DyMn2Ge2 [I4/mmm] | PBEsol | cell length a: 3.904 Å | cell length c: 10.59 Å | density: 8.593 g cm⁻³ | average nearest-neighbour interatomic distance: 2.518 Å | smallest interatomic separation: 2.387 Å [observed: a = 3.98, c = 10.837 Å (ThCr2Si2 type, powder, X-ray diffraction)]
B20 PtAl [No. 198], substitutional Fe impurity at the Pt site, 1 out of 16 | HSE06 | DOS within ~0.4 eV of EF: 0.162 states/eV per atom | spin polarisation in the vicinity of the Fermi level: -31.09 % | total spin moment per cell: 2.49 μ_B | maximum spin magnetic moment on a single atom: 2.830 μ_B
Au1 Cu1 Ga1 Sc1 [No. 216] | r2SCAN+SOC (remark: doubtful: it includes the strain energy of another functional's geometry) | formation energy: -0.53 eV/atom
Al3 Cu1 Ti4 [No. 160] | PBEsol | lowest ω_opt(Γ) (< 0 if imaginary): 48.43 1/cm
Al2 Au1 Ba1 Ge1 [No. 107], neutral Ba vacancy, 25-atom supercell, referenced to the pure elements | MACE-MPA-0 (machine-learned potential) | energy of formation: 2.82 eV
Al3 As2 In1 N1 P1 [No. 25] | PBEsol | calculated bandgap: 0.24 eV
C5 Hf8 N3 [No. 166] | PBEsol | DOS within ~0.4 eV of EF: 0.205 states/eV per atom
In2Sb2Se3Te3 [C2/m], sheet, 1 layer | r2SCAN+D4+SOC (remark: doubtful: it includes the strain energy of another functional's geometry) | formation energy: -0.28 eV/atom
Au1 Cu1 In1 Sn3 [No. 156], neutral Au vacancy (next to 1 Au, 1 In and 6 Sn), 36-atom supercell, referenced to the pure elements | HSE06 (remark: doubtful: it includes the strain energy of another functional's geometry) | energy of formation: 0.61 eV
CaY2HfP4 [P2/m], neutral Hf-on-Y antisite (site 1 of 2), 32-atom cell, from the pure elements | SevenNet-0 (machine-learned potential) | energy of formation: 1.00 eV
double perovskite MgLa2PtO6, substitutional Ca impurity at the Mg site, 1 out of 4 | HSE06 | cell length a: 5.591 Å | b-axis lattice constant: 5.735 Å | cell length c: 9.740 Å | average bond length at the dopant site (6 nearest neighbors): 2.201 Å | change in average atomic volume: 2.867 %
tetradymite-type Sb2SeTe2, substitutional Be impurity at the Sb site, 1 out of 14 | r2SCAN+D3(BJ) | cell length a: 4.157 Å | cell length c: 30.70 Å | average bond length at the dopant site (6 nearest neighbors): 3.115 Å | change in average atomic volume: -1.476 %